Simulation summary

At the r2SCAN+rVV10 level, the PbO(001)–Ir(001) interface shows a separation between the metal and substrate slabs of 2.35 Å.
According to r2SCAN+rVV10, the corundum-type Al2O3(01−12)–Sn(100) interface has a separation between the metal and substrate slabs of 2.57 Å.
At the r2SCAN+rVV10 level, the B2O3(01−11)–Mo(110) interface shows a separation between the metal and substrate slabs of 1.98 Å.
At the r2SCAN+rVV10 level, the MgB2(10−11)–Ir(111) interface shows a separation between the metal and substrate slabs of 1.46 Å.